First-principles data

The V_Cd defect in CdGa4Sb4Se (R3m, rhombohedral) (growth conditions most conducive to defect formation) was studied in r2SCAN+rVV10 with HSE06 band edges, where its energy of formation for net charge 0 with the electron chemical potential at the VBM equals 1.44 eV, its energy of formation for net charge -1 with the electron chemical potential at the VBM equals 1.47 eV and its energy of formation for net charge -2 with the electron chemical potential at the VBM equals 1.58 eV.
The (100) surface of Sc2MgSi2 (P4/mbm) (ending in half a plane of Mg over Si) was studied in r2SCAN, where its surface energy σ equals 1.51 J/m².
Within r2SCAN, ZrPN3(22-1) (C2/c, monoclinic) (outermost layer 2 N, subsurface N) is found to have a surface energy σ of 1.29 J/m².
Zr2MoO6 (zirconium molybdenum oxide) (P-1, triclinic) was studied in r2SCAN+U, where its net magnetization equals 0.22 μ_B/atom.
Within r2SCAN, eta-Nb3Cr3C(110) (outermost layer Cr, subsurface Nb2Cr3C) is found to have a WF of 3.78 eV.
C3H9AsN6O4(010) (P-1, triclinic) (outermost layer H, subsurface N, from the bulk band edges) was studied in HSE06, where its VBM depth below vacuum equals 6.68 eV.
The (21-30) surface of K6MgO4 (potassium magnesium oxide) (P63mc, hexagonal) (outermost layer K, subsurface K (out of KMgO), K, half a layer of O, half a layer of O, 2 K, half a layer of O, MgO (out of KMgO) and K) was studied in r2SCAN (remark: The ionisation energy lies outside the usual range, so it may be wrong), where its empty surface state depth below EC equals 1.28 eV and its scalar surface stress ½ Tr f (positive if tensile) equals 0.2 N/m.
Within r2SCAN, intermetallic CoPd(021) (Cmcm, orthorhombic) (outermost layer Co, subsurface Pd) is found to have an outward displacement of the outermost Co atoms relative to the slab centre of -0.09 Å.
Within DD-RSH-CAM, the W_i defect in hawleyite (cadmium sulfide) (remark: further charges may be stable) is found to have an emission linewidth at 300 K for electron capture by the +4 charge state of 0.35 eV.
Al on Hf's site next to S on O's site in monoclinic HfO2 (P21/c) was studied in r2SCAN (remark: Al_Hf–S_O(+7) has rearranged away from the named sites; the host may rearrange around Al_Hf–S_O(+7); Al_Hf–S_O(+7) may not be converged; a level of Al_Hf–S_O may be missing), where its metastable charge-state transition level (7+/6+) referenced to the VBM equals 0.36 eV.
Within r2SCAN+rVV10, antimony trifluoride (SbF3) (P4/nmm, tetragonal) is found to have an exfoliation energy of 8.2 meV/Å², an E_exfoliation of 37 meV per atom, an E_exf (lower-energy stacking) of 16.5 meV/Å² and an ionization potential (IP) of the isolated layer of 7.05 eV.
Within r2SCAN with HSE06 band edges, Sn on In's site in Cu2InBSe4 (I-4) is found to have a PL FWHM (300 K, hole capture, initial charge 0) of 0.29 eV.
A disordered solid solution of Ti3.75Sc1.25Ge3 (P63/mcm, hexagonal) was studied in r2SCAN, where its enthalpy of formation equals -0.75 eV atom⁻¹.
Within r2SCAN, the (001) surface of W3B (Cmcm) (ending in W over W) is found to have a WF of 4.40 eV.
The F_S defect in Cd4TeSeS2 (I-42m, tetragonal) was studied in HSE06, where its charge-state transition level (+/0) referenced to the VBM equals 1.57 eV and its charge-state transition level (+/0) under the CBM equals 0.02 eV.
Within r2SCAN with HSE06 band edges, N on O's site in CaMgSi2O6 (C2/c) (site 8f at 0.15 0.49 0.43, in the growth that favours it most) is found to have a formation energy with the Fermi level at midgap of 1.73 eV.